* Sc2AuCuGe2 [P3m1]: r²SCAN near-Fermi-level density of states (DOS, window half-width ≈ 0.2 eV) 0.219 states/eV per atom
* NaAuTe [P63mc]: PBEsol+D3(BJ) (remark: doubtful: it relaxed to a cell whose proportions differ from the given one's by over 8%) calculated band gap 0.00 eV